Simulation summary

At the DFT-PBEsol level, an Al-on-Sn substitution in SnS₂ (I4̄2d) (substituted fraction x = 1/10) shows a net spin magnetisation per cell of 0.916 μ_B and a highest spin magnetic moment among all atomic sites of 0.069 μ_B.
At the DFT-r2SCAN level, a S-on-Si substitution (11-fold site) in Al₂Fe₃Si₃ (P1̄) (substituted fraction x = 1/12) shows an a-axis lattice constant of 4.572 Å, a b lattice parameter of 6.306 Å, a unit-cell parameter c of 7.427 Å, a mean dopant–neighbour distance over the 11 closest atoms of 2.521 Å and a change in cell volume per atom of 0.697 %.
At the r2SCAN+SOC level, Cd substituting for Ag (next to 9 Ag and 5 Sc) in Sc2Ag3 (I4/mmm) (1 in 15) shows a D(E) averaged from about 0.4 eV below to about 0.4 eV above EF of 0.634 states/eV per atom.
According to DFT-r2SCAN, In₂Sc₃Lu₃O (Fmm2) has a D(E) averaged from about 0.4 eV below to about 0.4 eV above EF of 0.936 states/eV per atom and a mixing energy relative to Sc₆In₂O and Lu₆In₂O in the Fm3̄m structure of 8.965 meV per atom.
At the DFT-r2SCAN level, Rh₄P₄SeS₃ (R3) shows a volume of 15.5 Å^3/atom.
According to r2SCAN+SOC, a S-on-Te substitution in CuSc₆Te₂ (P6̄2m) (substituted fraction x = 1/6) has a substitution energy of -0.46 eV.
At the r2SCAN+rVV10 level, Hf2ZrNi3PdAs4 (Cm) shows an electron effective mass of 0.62 m_0.
At the DFT-PBEsol level, a Mn-on-Nb substitution (site 1 of 2) in Ni₅Nb₃Sb₅ (P1) (substituted fraction x = 1/6) shows a substitution energy of 1.66 eV.
According to rigid-ion Morse (force field), TiZr₃O₈ (Cm) has a volume of 14.4 Å^3/atom.
According to vdW-DF3-opt2, Li₂H₄O₂BrI (Pmm2) has a computed widest gap in the density of states around EF of 3.892 eV and a computed E_gap (HOMO-LUMO) of 3.892 eV.
According to DFT-PBEsol, a (100) slab of SnPdAu₂ (I4̄m2) (8.2-Å-thick slab) (remark: doubtful) has a D(E) averaged from about 0.2 eV below to about 0.2 eV above EF of 0.475 states/eV per atom.
At the DFT-r2SCAN level, antifluorite Na₂Se (Fm3̄m) shows a computed widest gap in the density of states around EF of 2.691 eV and a computed E_gap (HOMO-LUMO) of 2.691 eV.
According to MVS, a (112̄0) slab of InSc₂S (R3̄m) (7.1-Å-thick slab) has a D(E) averaged from about 0.2 eV below to about 0.2 eV above EF of 0.636 states/eV per atom.
According to r2SCAN+rVV10, Cs substituting for Ba in BaCu2O2 (I41/amd) (1 in 6) has a net spin magnetisation per cell of 0.994 μ_B and a highest spin magnetic moment among all atomic sites of 0.131 μ_B.
At the r2SCAN+D3(BJ)-ATM level, a (100) slab of InTi₈ (I4/mmm) (4.4-Å-thick slab) shows a D(E) averaged from about 0.2 eV below to about 0.2 eV above EF of 1.612 states/eV per atom.
At the r2SCAN-L level, Mg2Au2Ag (P4/mbm) shows a D(E) averaged from about 0.2 eV below to about 0.2 eV above EF of 0.327 states/eV per atom.
According to DFT-HSE06, the (10-10) surface of MgNi4Ga3 (R-3m) (4.7 Å film) (remark: doubtful: it includes the strain energy of another functional's geometry) has an E_surf of 1.46 J m-2.
According to HISS, a (101̄0) slab of Al₂InC (P6₃/mmc) (13.5-Å-thick slab) has a D(E) averaged from about 0.2 eV below to about 0.2 eV above EF of 0.181 states/eV per atom.
According to DFT-PBEsol, a (001)-oriented film of Ta₂TiGe₆ (thickness ≈ 14 Å, indexed as {0001} in the underlying hexagonal cell, Mo substituted for the outermost Ta) has a D(E) averaged from about 0.2 eV below to about 0.2 eV above EF of 0.661 states/eV per atom.
At the AM05 level, Lu substituting for Cd in CdO (Fm-3m) (12.5% Lu) shows a D(E) averaged from about 0.4 eV below to about 0.4 eV above EF of 0.075 states/eV per atom.
According to WC, Pb substituting for Li in LiCa2NTe (P4/mmm) (1 in 6) (remark: doubtful: it includes the strain energy of another functional's geometry) has a substitution energy of 2.53 eV.
According to DFT-HSE06, a neutral Ge vacancy defect (site 8 of 11) in SnGe₁₅ (Amm2) (32-site supercell, μ_Sn at the Sn-rich limit) (remark: doubtful: it includes the strain energy of another functional's geometry) has a defect formation energy of 3.18 eV.
At the SOGGA11 level, a Cu-on-Ni substitution (site 2 of 2) in kagome-staircase V₂Ni₃O₈ (substituted fraction x = 1/6) (remark: doubtful: it includes the strain energy of another functional's geometry) shows a substitution energy of 0.80 eV.
At the DFT-HSE06 level, Co₆WTa (Pmm2) shows a magnetic moment per atom of 0.84 Bohr magnetons per atom.